* Ti4Sn2C3 (R-3m, rhombohedral), (0001) face: DFT (r2SCAN) vacuum work function 4.97 eV
* Mg4AgPb3 (P4/mmm): DFT (r2SCAN) ρ 7.25 g/cm^3, energy relative to competing phases 63 meV atom⁻¹, cohesive energy (E_coh) 2.36 eV/atom, DOS(EF) 0.35 per eV per atom
* Ti5Si4 (P41212), (101) surface: DFT (r2SCAN) surface energy γ 2.09 J/m2
* W9Tc11Zn3Si37 (P4, tetragonal): DFT (r2SCAN) atomic volume 13.1 A^3/atom
* ErZn2 (Imma, orthorhombic): DFT (r2SCAN) ρ 8.66 g/cm^3, energy relative to competing phases -48 meV atom⁻¹, DOS(EF) 0.48 per eV per atom
* CaSnTeSe (P4/mmm, tetragonal): r²SCAN+rVV10 total magnetic moment per atom 0.00 μB per atom
* K4SnS4 (P-42_1c, tetragonal): r²SCAN+rVV10 ρ 2.46 g/cm^3, energy relative to competing phases 20 meV atom⁻¹, cohesive energy (E_coh) 3.39 eV/atom
* Pt2Zn5Al (P4/mmm, tetragonal): DFT (r2SCAN) rigidity modulus 70 GPa, Young modulus 183 GPa
* LiTlCa2O4 (I4/mmm): r²SCAN+rVV10 ρ 5.73 g/cm^3, energy relative to competing phases 30 meV atom⁻¹, cohesive energy (E_coh) 4.75 eV/atom
* RuIr2Zn9 (P6_3/mmc, hexagonal): DFT (r2SCAN) rigidity modulus 51 GPa, Young modulus 139 GPa
* Ni3SbAs (P-6m2, hexagonal): DFT (r2SCAN) computed band gap 0.00 eV
* GaAlCr2O6 (R3, rhombohedral): hybrid DFT (HSE06) atomic volume 9.4 A^3/atom